Relaxed structures from a DFT study of these cases:
- C on O's site with added F near the interface of amorphous SiO2 on amorphous InGaZnO4
- C on O's site near the interface of amorphous SiO2 on amorphous InGaZnO4

They can include metastable forms and reference structures, such as a clean host or a free molecule. Learned potentials proposed many of the starting structures, and made any amorphous part.

A periodic cell (CGa20In20O149Si35Zn20, charge +3, net moment 1 μB), relaxed in r2SCAN:
245
Lattice="11 0 0 0 11 0 0 0 26.3236" pbc="T T T"
Si 9.336 10.06 0.133
O 4.758 10.255 0.103
O 7.644 9.933 0.236
O 6.753 1.869 0.384
O 9.8 0.519 0.506
Zn 8.88 2.12 0.5
O 1.578 7.461 0.489
O 4.675 3.703 0.561
Zn 0.456 5.794 0.561
Ga 6.302 0.139 0.727
O 2.181 2.477 0.728
O 2.102 10.377 0.802
In 5.407 5.764 0.868
O 9.54 6.016 0.977
O 6.572 7.483 1.169
O 10.029 9.007 1.192
In 8.572 7.577 1.804
Ga 0.968 8.718 1.841
Zn 3.057 3.842 1.94
O 9.138 3.208 2.098
In 1.927 0.97 2.172
O 1.126 4.713 2.16
O 6.081 10.808 2.51
Zn 4.654 9.372 2.636
O 4.348 5.386 2.671
Ga 10.769 3.579 2.798
O 2.796 8.441 2.805
O 0.104 7.444 3.056
O 0.781 10.226 3.134
O 6.087 2.833 3.212
Zn 7.923 2.392 3.278
O 3.534 10.935 3.331
O 0.539 2.014 3.369
O 3.217 2.557 3.473
O 8.201 8.522 3.639
Zn 3.745 6.986 3.72
Ga 5.592 4.503 3.775
Zn 0.923 5.869 3.828
Zn 7.452 10.27 3.826
O 7.05 5.633 3.878
In 5.06 1.21 4.006
Ga 2.299 9.794 4.119
O 8.592 0.83 4.2
O 5.198 8.244 4.255
O 10.444 4.469 4.463
In 10.672 0.572 4.61
In 10.024 8.104 4.685
Zn 6.896 7.412 4.82
O 2.486 6.132 4.962
Ga 2.577 2.166 5.161
In 8.48 4.897 5.219
O 6.254 10.927 5.302
O 1.741 0.548 5.452
O 4.838 4.592 5.471
O 7.324 3.195 5.703
O 2.732 9.012 5.693
O 10.552 9.783 5.674
O 8.68 6.912 5.828
O 4.267 1.839 5.946
Zn 5.086 9.35 5.933
O 0.268 7.007 6.079
Zn 10.855 3.51 6.236
In 7.873 1.196 6.314
O 1.881 3.523 6.322
Ga 3.203 4.95 6.268
O 10.063 1.724 6.379
Ga 1.989 7.509 6.477
Ga 5.718 3.543 6.762
O 6.242 7.971 6.924
O 9.465 4.672 7.17
In 2.093 10.449 7.273
O 3.276 6.441 7.421
Ga 10.054 6.488 7.372
Zn 10.039 10.059 7.451
O 8.182 10.4 7.511
O 4.327 10.121 7.602
Ga 4.565 0.954 7.674
O 6.171 1.879 7.665
O 3.996 3.902 7.885
O 6.516 4.935 7.865
Zn 5.267 6.624 7.96
Ga 7.5 8.763 7.993
O 1.645 8.558 8.115
O 2.79 1.247 8.285
Zn 10.34 1.633 8.428
Ga 2.37 3.032 8.351
O 0.358 10.944 8.444
Ga 8.07 4.09 8.531
O 8.969 7.62 8.493
O 8.487 2.266 8.604
O 0.504 6.075 8.651
O 0.567 3.156 8.823
In 2.312 7.019 9.403
Ga 6.811 1.615 9.491
O 4.548 7.553 9.623
O 5.087 0.72 9.669
Ga 10.927 4.663 9.664
Zn 4.766 4.092 9.777
O 9.117 5.037 9.758
O 6.985 9.065 9.767
In 4.849 9.609 9.803
Zn 0.85 9.727 10.016
O 3.069 3.117 10.226
O 6.573 3.408 10.152
Ga 8.6 6.808 10.156
O 2.786 10.136 10.524
O 3.442 5.582 10.624
In 3.046 1.149 10.717
O 10.35 10.705 10.864
O 7.535 0.858 11.021
O 1.428 8.099 11.086
In 8.418 9.945 11.088
O 0.543 5.116 11.348
C 7.304 5.811 11.398
Ga 4.479 6.84 11.532
O 9.277 7.829 11.495
O 9.678 2.74 11.561
Zn 2.319 4.26 11.609
O 6.156 5.813 11.685
Ga 10.595 1.164 11.987
In 7.637 2.732 12.011
O 1.359 1.784 12.1
O 4.706 8.635 12.068
In 0.17 7.108 12.419
O 3.884 0.533 12.52
Zn 10.586 4.05 12.695
In 2.726 9.37 12.685
O 5.678 2.703 12.83
O 7.533 9.634 12.965
O 4.23 5.868 13.219
Si 4.903 1.362 13.445
O 9.85 0.193 13.463
O 2.182 4.363 13.568
O 10.038 5.703 13.616
O 1.961 7.145 13.603
Zn 8.505 8.056 13.609
Ga 5.722 9.29 13.607
O 10.376 8.559 13.789
O 1.319 10.422 13.789
O 5.922 0.244 14.002
Si 2.791 5.841 14.01
Zn 7.88 0.306 14.069
O 8.162 2.257 14.089
In 1.811 2.089 14.173
O 10.785 2.803 14.171
Si 10.8 10.062 14.212
O 6.563 7.73 14.278
In 4.977 4.079 14.431
O 3.978 2.216 14.516
O 4.019 9.314 14.522
O 6.537 5.135 14.999
Si 9.418 2.697 15.052
Si 9.696 5.609 15.213
Si 6.885 6.625 15.436
O 3.342 5.651 15.55
O 8.549 6.755 15.45
O 9.086 4.175 15.605
O 10.392 10.21 15.778
O 0.016 5.826 16.106
Si 3.954 9.654 16.13
O 1.688 1.971 16.16
O 9.62 1.688 16.288
O 7.86 10.85 16.392
O 5.362 10.372 16.452
O 2.706 10.567 16.546
Si 9.462 0.137 16.714
O 4.401 3.783 16.855
O 6.334 7.082 16.864
O 3.988 8.306 17.005
Si 3.438 5.102 17.095
O 6.153 1.776 17.212
Si 6.477 0.178 17.252
Si 2.303 0.99 17.252
O 1.95 4.809 17.615
Si 0.486 5.538 17.632
Si 5.08 7.436 17.826
Si 4.883 2.562 17.872
O 3.648 1.551 17.994
O 4.253 6.06 18.098
O 9.786 10.835 18.246
O 0.624 7.004 18.288
O 1.23 0.768 18.431
O 10.444 4.615 18.449
O 6.553 10.662 18.777
O 5.733 8.158 19.123
Si 10.806 0.713 19.174
O 10.024 2.123 19.296
O 5.332 3.213 19.274
O 2.639 8.153 19.585
Si 10.283 3.643 19.744
Si 1.207 7.408 19.731
Si 5.898 9.627 19.85
O 4.377 10.008 20.265
O 3.13 3.98 20.408
O 0.203 8.417 20.491
O 0.052 0.044 20.609
O 0.645 3.582 20.589
Si 4.721 3.89 20.614
O 1.434 6.065 20.585
O 9.094 4.187 20.717
O 5.236 5.416 20.813
Si 3.354 8.898 20.843
Si 1.792 4.576 21.069
O 6.738 9.678 21.22
Si 0.595 9.731 21.372
O 2.196 9.688 21.648
O 4.09 7.734 21.727
O 5.059 3.011 21.922
Si 5.003 6.434 22.053
Si 8.847 3.966 22.302
O 6.48 6.928 22.441
O 7.601 2.987 22.547
O 1.916 4.638 22.672
Si 6.791 10.328 22.73
O 6.11 0.799 22.773
O 10.899 9.697 22.808
Si 6.149 2.394 22.941
O 8.909 7.991 22.875
O 10.22 3.439 22.972
O 8.377 10.56 23.036
O 8.528 5.373 23.114
O 4.346 5.559 23.279
Si 7.841 6.862 23.261
Si 9.454 9.428 23.427
O 6.119 9.378 23.834
Si 2.913 5.031 23.865
O 5.773 2.822 24.473
Si 10.612 3.416 24.548
O 2.339 6.325 24.675
O 0.766 2.318 24.815
O 2.988 3.685 24.791
O 7.56 6.922 24.871
O 2.861 9.061 25.049
O 9.672 9.41 25.02
O 3.023 0.895 25.144
O 10.93 4.894 25.183
O 9.156 3.135 25.258
Si 2.274 2.346 25.422
In 8.728 5.232 25.594
In 6.163 8.444 25.618
Si 2.76 7.54 25.657
Si 3.165 10.437 25.888
Si 5.965 3.173 26.04
O 4.313 7.227 26.124
O 6.889 4.517 26.263

A periodic cell (CGa20In20O149Si35Zn20, charge +3, net moment 1 μB), relaxed in r2SCAN:
245
Lattice="11 0 0 0 11 0 0 0 26.3236" pbc="T T T"
O 6.91 4.544 0.014
Si 9.342 10.091 0.122
O 4.726 10.269 0.139
O 7.649 9.992 0.218
O 6.755 1.899 0.443
O 9.833 0.543 0.499
Zn 8.884 2.129 0.51
Zn 0.482 5.787 0.544
O 1.583 7.462 0.512
O 4.673 3.75 0.596
Ga 6.278 0.162 0.722
O 2.142 2.501 0.722
O 2.052 10.388 0.798
In 5.438 5.809 0.923
O 9.582 6.002 1.006
O 6.682 7.475 1.153
O 10.031 9.03 1.17
Ga 0.919 8.752 1.845
Zn 3.022 3.89 1.92
In 8.667 7.567 1.884
In 1.822 0.999 2.145
O 9.134 3.206 2.11
O 1.094 4.751 2.19
O 6.011 10.858 2.499
Zn 4.545 9.451 2.601
O 4.294 5.453 2.667
Ga 10.731 3.632 2.845
O 2.671 8.5 2.828
O 10.957 7.509 3.078
O 0.679 10.291 3.136
O 6.041 2.902 3.221
Zn 7.867 2.447 3.269
O 3.441 10.989 3.309
O 3.191 2.613 3.426
O 0.546 2.091 3.453
O 8.166 8.599 3.649
Zn 3.656 7.042 3.697
Ga 5.529 4.567 3.777
Zn 0.808 5.942 3.836
Zn 7.369 10.326 3.814
O 6.992 5.689 3.862
In 4.974 1.277 3.961
Ga 2.2 9.878 4.134
O 8.522 0.876 4.194
O 5.107 8.31 4.195
O 10.353 4.545 4.486
In 10.589 0.631 4.65
Zn 6.824 7.484 4.765
In 9.96 8.214 4.765
O 2.393 6.193 4.935
Ga 2.44 2.235 5.066
In 8.397 4.971 5.257
O 6.149 10.997 5.265
O 1.685 0.583 5.415
O 4.755 4.688 5.46
O 7.241 3.264 5.725
O 2.612 9.062 5.702
O 8.588 6.975 5.819
O 10.518 9.875 5.788
O 4.154 1.937 5.886
Zn 5.008 9.422 5.878
O 0.188 7.044 6.113
O 1.77 3.57 6.249
Ga 3.083 4.971 6.22
In 7.8 1.251 6.302
O 9.985 1.849 6.338
Zn 10.756 3.638 6.306
Ga 1.907 7.545 6.461
Ga 5.585 3.555 6.711
O 6.179 8.032 6.82
In 1.885 10.497 7.239
O 9.337 4.815 7.273
O 3.161 6.454 7.391
Ga 9.936 6.658 7.446
O 4.222 10.176 7.544
O 8.041 10.554 7.545
Ga 4.405 1.01 7.571
O 6.022 1.896 7.621
Zn 9.909 9.865 7.621
O 3.85 3.911 7.832
Zn 5.205 6.641 7.773
O 6.343 4.956 7.857
Ga 7.443 8.821 7.904
O 2.658 1.248 8.238
O 1.601 8.608 8.19
Zn 10.209 1.633 8.343
Ga 2.244 3.029 8.33
O 9.153 8.132 8.273
O 8.364 2.312 8.535
Ga 7.905 4.133 8.524
O 0.217 10.973 8.5
O 0.426 3.217 8.702
O 0.37 6.135 8.71
Ga 6.708 1.573 9.382
In 2.23 6.964 9.371
O 4.486 7.609 9.414
Ga 10.764 4.682 9.611
O 6.786 9.046 9.644
O 4.946 0.776 9.684
Zn 4.681 4.082 9.668
In 4.718 9.684 9.655
O 8.92 4.949 9.872
Zn 0.839 9.618 9.97
O 6.463 3.385 10.076
O 2.979 3.095 10.168
O 3.452 5.619 10.576
O 2.767 10.112 10.658
In 3 1.142 10.778
O 7.495 0.765 10.856
In 8.234 9.79 10.897
O 10.237 10.287 10.923
Ga 4.714 6.934 11.119
O 1.411 7.991 11.132
O 0.492 4.915 11.316
Zn 2.347 4.277 11.537
O 9.654 2.419 11.585
Ga 8.47 5.444 11.61
In 7.624 2.663 11.816
O 9.136 7.083 11.845
Ga 10.53 0.821 11.911
O 1.207 1.582 11.975
O 4.715 8.62 11.976
In 0.262 6.844 12.445
C 5.557 5.764 12.479
O 6.745 5.362 12.55
Zn 10.68 3.693 12.654
In 2.698 9.035 12.693
O 3.648 1.101 12.819
O 7.637 9.382 12.861
O 5.936 2.632 12.958
O 2.374 6.771 13.347
O 4.729 5.34 13.366
O 9.877 0.014 13.523
O 2.454 4.081 13.468
Ga 5.788 9.112 13.502
O 5.982 0.035 13.552
Si 5.062 1.378 13.559
Zn 8.606 7.863 13.593
O 10.31 5.372 13.704
O 10.539 8.366 13.778
O 1.379 10.281 13.783
Zn 7.917 0.129 13.919
In 1.928 1.786 13.998
Si 3.111 5.479 13.991
O 10.862 2.563 14.21
Si 10.867 9.881 14.233
O 6.6 7.615 14.374
O 8.144 2.059 14.488
O 4.105 9.22 14.473
O 4.761 1.925 15.035
Si 9.59 2.495 15.199
In 6.365 3.174 15.222
Si 9.851 5.419 15.26
O 8.69 6.585 15.356
O 6.486 5.115 15.492
O 3.431 5.585 15.553
Si 7.028 6.597 15.582
O 9.197 3.999 15.699
O 10.447 9.999 15.802
O 2.041 1.937 15.982
Si 4.121 9.634 16.066
O 0.135 5.702 16.165
O 5.503 10.464 16.285
O 9.899 1.512 16.425
O 2.829 10.48 16.494
O 7.985 10.793 16.498
Si 9.6 10.961 16.787
O 4.524 3.713 17.045
O 6.675 7.254 17.004
O 4.26 8.354 17.021
Si 2.474 0.937 17.148
Si 3.627 5.076 17.088
Si 6.57 0.153 17.254
O 6.324 1.808 17.286
O 2.142 4.857 17.688
Si 0.637 5.479 17.689
Si 5.31 7.456 17.863
O 3.794 1.388 18.016
Si 4.957 2.479 18.007
O 4.499 6.065 18.021
O 1.3 0.814 18.241
O 0.637 6.967 18.316
O 9.956 10.669 18.316
O 10.619 4.505 18.48
O 6.49 10.641 18.772
Si 10.975 0.657 19.136
O 5.828 8.125 19.246
O 10.134 2.029 19.309
O 5.399 3.03 19.447
O 2.659 8.095 19.612
Si 10.386 3.547 19.774
Si 1.212 7.375 19.76
Si 5.914 9.621 19.907
O 4.383 9.95 20.318
O 3.183 4.005 20.414
O 0.229 8.401 20.526
O 0.361 0.038 20.558
O 1.401 6.017 20.603
O 0.717 3.499 20.67
Si 4.752 3.823 20.706
O 9.148 4.094 20.682
O 5.35 5.319 20.883
Si 3.392 8.805 20.88
Si 1.834 4.553 21.1
O 6.769 9.756 21.255
Si 0.685 9.703 21.397
O 4.132 7.629 21.727
O 2.258 9.544 21.756
O 4.977 2.973 22.052
Si 5.084 6.375 22.086
Si 8.856 3.956 22.271
O 6.537 6.952 22.438
O 7.56 3.04 22.53
O 1.991 4.657 22.695
O 10.909 9.781 22.787
Si 6.812 10.356 22.784
O 6.126 0.817 22.877
O 8.955 8.03 22.859
Si 6.147 2.412 23.015
O 10.203 3.405 22.972
O 8.594 5.397 23.026
O 8.396 10.6 23.073
Si 7.914 6.87 23.232
O 4.431 5.536 23.34
Si 9.483 9.466 23.425
Si 2.98 5.023 23.902
O 6.145 9.373 23.86
O 5.812 2.863 24.541
Si 10.602 3.421 24.543
O 2.407 6.306 24.728
O 0.763 2.327 24.799
O 3.017 3.664 24.807
O 7.63 6.909 24.843
O 9.696 9.432 25.017
O 2.855 9.058 25.07
O 3.006 0.894 25.154
O 10.931 4.903 25.164
O 9.15 3.153 25.269
Si 2.263 2.346 25.42
In 8.74 5.245 25.632
In 6.24 8.434 25.636
Si 2.785 7.546 25.7
Si 3.142 10.439 25.904
Si 5.975 3.211 26.108
O 4.342 7.276 26.188

A periodic cell (CGa20In20O149Si35Zn20, charge +4), relaxed in r2SCAN:
245
Lattice="11 0 0 0 11 0 0 0 26.3236" pbc="T T T"
Si 9.37 10.057 0.145
O 7.704 10.053 0.249
O 4.735 10.243 0.16
O 6.77 1.871 0.387
Zn 8.819 2.1 0.463
Zn 0.519 5.744 0.515
O 1.68 7.383 0.5
O 9.96 0.529 0.563
O 4.647 3.648 0.605
Ga 6.272 0.149 0.745
O 2.006 2.371 0.674
O 1.984 10.268 0.714
In 5.464 5.769 0.918
O 9.609 5.976 0.974
O 6.711 7.466 1.129
O 10.076 8.999 1.151
In 0.881 0.804 1.583
Zn 3.002 3.626 1.909
In 8.688 7.541 1.857
Ga 1.087 8.646 1.852
O 9.195 3.207 2.01
O 1.173 4.72 2.145
O 6.149 10.903 2.534
O 4.422 5.527 2.681
Zn 4.658 9.547 2.714
Ga 10.784 3.652 2.783
O 2.806 8.579 2.815
O 0.093 7.444 3.013
O 0.683 10.239 3.098
O 0.522 2.027 3.245
Zn 7.997 2.455 3.243
O 3.604 0.108 3.334
O 6.204 2.947 3.3
O 8.277 8.628 3.611
O 3.475 2.982 3.655
Zn 3.803 7.115 3.67
Ga 5.556 4.585 3.814
Zn 0.972 5.911 3.819
O 7.08 5.697 3.864
Zn 7.493 10.36 3.858
In 5.098 1.343 3.999
Ga 2.296 10.082 4.043
O 8.63 0.934 4.224
O 5.255 8.354 4.26
O 10.463 4.509 4.453
In 10.689 0.733 4.709
In 10.113 8.272 4.653
Zn 6.957 7.501 4.776
O 2.545 6.245 4.911
Ga 2.646 2.309 5.108
In 8.515 4.997 5.206
O 6.29 0.052 5.321
O 1.756 0.727 5.412
O 4.945 4.792 5.562
O 2.723 9.209 5.609
O 10.627 9.921 5.721
O 8.74 7.01 5.758
O 7.392 3.347 5.909
Zn 5.139 9.457 5.923
O 4.31 1.961 5.973
O 0.336 7.1 5.994
Ga 3.242 5.078 6.237
O 1.92 3.649 6.299
Zn 10.903 3.664 6.288
In 7.875 1.297 6.352
O 10.063 1.917 6.4
Ga 2.056 7.653 6.357
Ga 5.725 3.653 6.832
O 6.335 8.098 6.928
O 9.526 4.892 7.235
In 2.037 10.568 7.215
Ga 10.088 6.757 7.333
O 3.337 6.596 7.355
Ga 4.565 1.039 7.629
Zn 10.081 9.866 7.551
O 4.359 10.211 7.598
O 8.237 10.629 7.575
O 6.125 1.999 7.777
O 3.968 4.013 7.887
Zn 5.338 6.737 7.891
O 1.665 8.674 8.023
Ga 7.607 8.917 7.976
O 6.48 4.988 8.063
O 9.313 8.172 8.249
O 2.8 1.302 8.268
Ga 2.367 3.084 8.271
Zn 10.261 1.648 8.401
O 0.331 0.02 8.465
Ga 8.164 4.244 8.458
O 0.571 6.213 8.584
O 8.45 2.41 8.693
O 0.561 3.211 8.71
In 2.331 7.179 9.292
Ga 10.959 4.77 9.44
Ga 6.778 1.803 9.567
O 4.555 7.662 9.561
Zn 4.741 4.192 9.714
O 6.976 9.234 9.71
In 4.872 9.712 9.71
O 5.056 0.805 9.799
O 9.165 4.909 9.873
Zn 0.788 9.925 10.058
O 3.023 3.152 10.193
O 6.368 3.451 10.45
O 3.407 5.695 10.519
O 2.728 10.22 10.548
In 3.092 1.21 10.702
O 10.251 10.937 10.928
In 8.32 10.127 10.993
O 7.495 1 11.095
O 1.362 8.184 11.09
O 0.447 5.013 11.31
O 6.499 6.16 11.288
Ga 4.497 6.953 11.369
Zn 2.349 4.372 11.472
Ga 9.499 4.896 11.734
C 7.164 5.33 11.701
O 9.187 6.724 11.931
O 9.389 3.029 11.98
O 4.685 8.733 11.962
Ga 10.407 1.361 12.184
O 1.197 1.952 12.254
In 7.34 2.675 12.291
In 0.245 7.044 12.433
In 2.677 9.307 12.611
O 3.514 0.575 12.734
O 7.551 9.45 12.832
O 5.395 2.603 13.016
O 4.402 6.116 13.047
Zn 0.601 3.782 13.352
Zn 8.435 7.792 13.381
O 9.722 0.081 13.486
O 2.444 4.459 13.45
Ga 5.702 9.137 13.506
Si 4.75 1.191 13.591
O 2.032 7.162 13.609
O 10.367 5.265 13.695
O 10.307 8.465 13.68
O 5.872 0.059 13.767
O 1.212 10.309 13.813
Si 3.046 5.948 13.902
Zn 7.807 0.069 14.117
Si 10.662 9.937 14.198
In 1.832 1.32 14.261
O 8.006 2.035 14.28
O 10.723 2.373 14.283
O 6.522 7.646 14.274
O 3.983 9.237 14.474
In 4.888 3.76 14.783
O 6.458 4.98 14.8
O 3.986 1.848 14.877
Si 9.339 2.465 15.147
Si 9.72 5.379 15.2
O 8.535 6.5 15.178
Si 6.867 6.445 15.312
O 3.54 5.577 15.468
O 9.086 3.979 15.64
O 10.315 10.049 15.778
Si 3.982 9.565 16.082
O 1.629 1.783 16.201
O 10.939 5.763 16.155
O 5.334 10.402 16.348
O 9.552 1.525 16.433
O 7.818 10.701 16.404
O 2.704 10.422 16.55
O 6.428 6.829 16.808
Si 9.419 10.959 16.775
O 4.369 3.713 16.93
O 4.16 8.222 16.944
Si 3.471 5.111 17.081
Si 6.443 0.119 17.237
O 6.133 1.727 17.225
Si 2.29 0.83 17.305
O 1.969 4.853 17.526
Si 0.46 5.48 17.656
Si 5.224 7.331 17.78
Si 4.855 2.454 17.94
O 3.625 1.439 18.028
O 4.311 6.016 18.094
O 0.529 6.936 18.327
O 9.78 10.644 18.295
O 10.508 4.46 18.448
O 1.233 0.563 18.478
O 6.506 10.6 18.752
O 5.883 8.062 19.062
Si 10.795 0.561 19.204
O 10.041 1.985 19.28
O 5.312 3.108 19.324
O 2.594 7.997 19.587
Si 10.311 3.498 19.747
Si 1.137 7.312 19.769
Si 5.915 9.528 19.826
O 4.365 9.838 20.164
O 3.133 4.002 20.39
O 0.178 8.348 20.539
O 0.67 3.432 20.604
O 1.304 5.95 20.603
Si 4.71 3.829 20.65
O 9.097 4.066 20.669
O 0.041 10.959 20.663
O 5.315 5.321 20.837
Si 3.347 8.763 20.809
Si 1.765 4.489 21.085
O 6.712 9.633 21.212
Si 0.62 9.652 21.407
O 2.227 9.593 21.625
O 4.101 7.621 21.695
O 4.979 2.932 21.958
Si 5.041 6.352 22.063
Si 8.823 3.925 22.259
O 7.537 3.004 22.534
O 6.49 6.907 22.468
O 1.924 4.562 22.683
Si 6.828 10.305 22.714
O 6.128 0.764 22.772
O 10.187 3.377 22.93
O 8.928 7.988 22.877
O 10.962 9.636 22.859
O 8.427 10.555 22.935
Si 6.116 2.358 22.958
O 8.567 5.359 23.023
Si 7.883 6.828 23.243
O 4.369 5.468 23.271
Si 9.478 9.428 23.405
Si 2.933 4.962 23.867
O 6.216 9.368 23.864
O 5.741 2.771 24.494
Si 10.596 3.364 24.496
O 0.744 2.242 24.724
O 2.387 6.264 24.676
O 2.986 3.615 24.797
O 7.632 6.867 24.856
O 2.932 8.999 25.039
O 9.666 9.503 25
O 2.999 0.831 25.136
O 9.143 3.079 25.22
O 10.93 4.826 25.154
Si 2.238 2.28 25.375
In 8.74 5.187 25.628
Si 2.842 7.479 25.649
In 6.25 8.406 25.626
Si 3.158 10.381 25.893
Si 5.928 3.155 26.056
O 4.405 7.181 26.084
O 6.862 4.497 26.25

A periodic cell (CGa20In20O149Si35Zn20, charge +4), relaxed in r2SCAN:
245
Lattice="11 0 0 0 11 0 0 0 26.3236" pbc="T T T"
Si 9.331 10.049 0.112
O 4.728 10.256 0.143
O 7.641 9.94 0.245
O 6.767 1.884 0.408
Zn 8.936 2.107 0.433
O 9.823 0.501 0.483
Zn 0.477 5.795 0.52
O 1.585 7.462 0.503
O 4.673 3.705 0.56
Ga 6.291 0.148 0.703
O 2.156 2.492 0.73
O 2.063 10.369 0.824
In 5.417 5.766 0.877
O 9.573 6.031 0.969
O 6.59 7.479 1.162
O 10.039 9.005 1.172
In 8.588 7.566 1.812
Ga 0.942 8.749 1.823
Zn 3.08 3.855 1.935
O 9.234 3.274 1.986
In 1.899 0.988 2.172
O 1.17 4.766 2.161
O 6.061 10.866 2.497
Zn 4.64 9.431 2.606
O 4.382 5.418 2.707
Ga 10.817 3.631 2.792
O 2.798 8.468 2.801
Zn 7.94 2.514 3.085
O 0.094 7.514 3.104
O 0.74 10.248 3.188
O 6.126 2.914 3.286
O 0.57 2.071 3.396
O 3.507 10.974 3.35
O 3.238 2.594 3.473
O 8.202 8.597 3.588
Zn 3.76 7.027 3.711
Zn 7.535 10.38 3.718
Ga 5.656 4.595 3.825
O 7.121 5.718 3.813
Zn 0.952 5.94 3.804
In 5.051 1.276 3.977
O 8.607 0.997 4.082
Ga 2.292 9.797 4.098
O 5.184 8.32 4.272
O 10.489 4.541 4.47
In 10.656 0.662 4.65
Zn 6.916 7.499 4.75
In 10.005 8.236 4.708
O 2.499 6.185 4.981
Ga 2.553 2.193 5.147
O 6.348 0.014 5.231
In 8.559 5.028 5.202
O 1.658 0.615 5.51
O 4.971 4.723 5.555
O 2.614 9.08 5.716
O 10.012 9.997 5.717
O 7.428 3.406 5.809
O 8.652 6.999 5.824
O 4.23 1.816 5.914
Zn 5.184 9.52 5.866
O 0.229 7.118 6.111
In 7.891 1.303 6.152
O 1.91 3.59 6.299
Zn 10.898 3.66 6.274
Ga 3.268 4.995 6.257
O 10.008 1.917 6.37
Ga 1.95 7.555 6.467
Ga 5.854 3.666 6.872
O 6.336 8.133 6.899
O 9.5 4.878 7.332
In 2.129 10.538 7.307
O 3.218 6.523 7.43
Ga 10.046 6.728 7.484
O 4.348 10.186 7.525
Ga 4.646 1.025 7.643
O 6.273 1.924 7.563
Zn 10.033 9.956 7.616
O 4.004 3.972 7.819
Zn 4.971 7.272 7.842
O 7.997 10.779 7.855
Ga 7.561 8.899 8.037
O 1.584 8.656 8.172
O 2.868 1.296 8.323
Ga 2.431 3.079 8.334
O 6.507 4.703 8.345
O 9.286 8.245 8.268
O 0.341 0.058 8.442
Zn 10.355 1.716 8.355
Ga 8.258 4.169 8.612
O 8.552 2.366 8.846
O 0.623 3.243 8.766
O 0.465 6.212 8.787
Ga 7.213 1.023 9.158
In 2.279 7.1 9.441
O 5.303 0.785 9.559
Zn 4.832 4.397 9.607
O 4.358 7.818 9.586
Ga 0.016 4.707 9.703
O 6.936 8.983 9.761
Zn 0.887 9.681 9.924
In 4.912 9.788 9.901
O 9.211 4.887 10.089
O 3.192 3.152 10.193
O 3.556 5.685 10.516
O 2.752 10.202 10.452
In 2.955 1.212 10.701
O 7.653 0.541 10.921
O 10.346 10.3 10.927
O 6.38 4.13 11.083
In 8.434 9.477 11.119
O 1.572 8.078 11.284
O 0.721 4.906 11.421
Ga 4.512 7.05 11.419
Zn 2.618 4.343 11.593
C 6.838 5.207 11.575
O 9.643 2.439 11.67
O 6.21 6.298 11.653
Ga 8.741 5.617 11.76
O 9.266 7.364 11.8
Ga 10.538 0.831 11.944
O 4.897 8.883 11.924
O 1.271 1.596 12.132
In 7.619 2.229 12.129
O 3.84 0.441 12.448
In 0.318 6.953 12.497
Zn 10.905 3.604 12.632
In 2.853 9.376 12.608
O 5.703 2.424 12.953
O 3.627 6.99 13.074
O 7.681 9.378 13.073
O 3.308 4.363 13.389
O 9.778 5.245 13.404
Si 4.895 1.095 13.472
O 9.958 10.976 13.538
Ga 5.744 9.149 13.594
Zn 8.645 7.904 13.781
O 6.006 0.012 13.874
O 10.565 8.357 13.916
O 1.415 10.298 13.928
Si 2.928 5.862 14.007
O 1.368 6.072 13.99
O 8.252 1.912 14.155
Zn 7.96 10.987 14.235
In 1.782 1.462 14.261
O 10.915 2.658 14.295
Si 10.886 9.874 14.324
O 6.335 7.675 14.459
O 3.993 9.354 14.501
O 3.957 1.764 14.638
In 4.891 3.665 14.639
O 6.359 5.002 14.681
Si 9.49 2.465 15.078
Si 9.539 5.312 15.075
O 8.411 6.507 15.19
Si 6.722 6.411 15.346
O 3.59 5.702 15.513
O 8.95 3.912 15.563
O 10.411 10.023 15.87
O 10.754 5.683 16.04
Si 4.016 9.572 16.125
O 1.693 1.745 16.233
O 9.732 1.522 16.356
O 5.382 10.389 16.395
O 7.896 10.761 16.424
O 2.746 10.374 16.695
O 4.356 3.695 16.847
Si 9.507 10.991 16.799
O 6.376 6.63 16.899
O 4.213 8.187 16.911
Si 3.44 5.097 17.036
O 6.162 1.736 17.223
Si 6.488 0.131 17.257
Si 2.328 0.814 17.362
O 1.903 4.811 17.367
Si 0.399 5.457 17.511
Si 5.18 7.258 17.814
Si 4.873 2.485 17.905
O 3.667 1.45 18.051
O 4.201 5.984 18.138
O 0.538 6.919 18.183
O 9.801 10.701 18.331
O 10.474 4.482 18.401
O 1.258 0.616 18.545
O 6.561 10.582 18.762
O 5.854 8.037 19.067
Si 10.809 0.614 19.25
O 10.036 2.028 19.302
O 5.321 3.17 19.279
O 2.577 8.055 19.476
Si 1.132 7.332 19.628
Si 10.302 3.556 19.726
Si 5.91 9.515 19.811
O 4.358 9.858 20.125
O 3.133 3.987 20.41
O 0.161 8.364 20.406
O 1.344 5.993 20.494
O 0.662 3.495 20.579
Si 4.719 3.846 20.627
O 9.106 4.127 20.676
Si 3.316 8.782 20.73
O 0.008 10.979 20.702
O 5.299 5.344 20.82
Si 1.766 4.546 21.048
O 6.688 9.62 21.211
Si 0.582 9.622 21.36
O 4.056 7.631 21.622
O 2.191 9.579 21.568
O 5.034 2.952 21.929
Si 4.997 6.38 22.029
Si 8.838 3.931 22.261
O 7.595 2.948 22.509
O 6.442 6.927 22.455
O 1.883 4.667 22.652
Si 6.803 10.291 22.71
O 6.128 0.763 22.775
O 10.93 9.536 22.816
Si 6.152 2.358 22.937
O 10.22 3.428 22.937
O 8.889 7.936 22.856
O 8.404 10.505 22.96
O 8.493 5.333 23.063
Si 7.819 6.815 23.243
O 4.326 5.524 23.259
Si 9.454 9.363 23.4
O 6.146 9.369 23.849
Si 2.889 5.022 23.852
O 5.793 2.801 24.475
Si 10.6 3.414 24.511
O 2.341 6.312 24.689
O 0.741 2.309 24.812
O 2.964 3.67 24.773
O 7.557 6.877 24.859
O 9.63 9.384 25
O 2.85 9.057 25.067
O 2.995 0.886 25.169
O 9.132 3.139 25.204
O 10.92 4.886 25.163
Si 2.248 2.343 25.422
In 8.733 5.225 25.605
In 6.186 8.418 25.613
Si 2.764 7.533 25.666
Si 3.14 10.43 25.909
Si 5.97 3.174 26.04
O 4.319 7.224 26.131
O 6.894 4.514 26.282
